Computed values

Crystal & Space group & Case & Theory & Remark & Substitutional energy [eV] \\
\hline
Ta4SiSe8 & F-43m & substitutional Sb impurity at the Si site, 1 in 4 & r2SCAN+SOC & doubtful: it includes the strain energy of another functional's geometry & -0.03 \\
eta-carbide-type Ni2Ti4O & - & substitutional Sn impurity at the Ti site (16-fold site), 1 in 16 & r2SCAN & doubtful & 1.54 \\
SnHfS3Se & P-1 & substitutional Br impurity at the Se site, 1 in 4 & HSE06+D3(BJ) & doubtful: it includes the strain energy of another functional's geometry & -0.01 \\
full-Heusler HfNi2Sn & Fm-3m & Nb substituting for Hf, 1 in 8 & PET-MAD-S 1.6 (machine-learned potential) & - & 1.19 \\
cubic BAs & F-43m & substitutional Au impurity at the B site, 1 in 27 & WC & doubtful: it includes the strain energy of another functional's geometry & 3.21 \\
ZrCuGa & F-43m & Hf substituting for Zr, 1 in 8 & PET-OMAD-S (machine-learned potential) & - & 0.24 \\
TiHfCN & P4mm & V substituting for Ti (next to 5 C and 1 N), 1 in 12 & r2SCAN & - & 1.42 \\
Cu4AgCa2As3 & C222 & substitutional Se impurity at the As site (4-fold site), 1 in 9 & r2SCAN & - & -0.12 \\
YbCsS2 & P63/mmc & substitutional Se impurity at the S site, 1 in 16 & PBEsol & - & 0.29 \\
RhZr6Sb2 & P31m & substitutional In impurity at the Sb site, 1 in 6 & r2SCAN+SOC & doubtful: it includes the strain energy of another functional's geometry & 1.50 \\
V3Cr4 & R-3 & Ti substituting for Cr (next to 8 Cr), 1 in 16 & HSE06 & doubtful: it relaxed to a cell whose proportions differ from the given one's by over 8% & -0.72 \\
GaIn7P6Sb2 & Cm & substitutional Al impurity at the In site (site 4 of 5), 1 in 14 & PBEsol & - & -0.51 \\